First-principles data

[r2SCAN meta-GGA] Al₈Co₇Ti (space group Cmmm), pair in the middle configuration (remark: doubtful): shortest Ti–Ti distance = 4.015 Å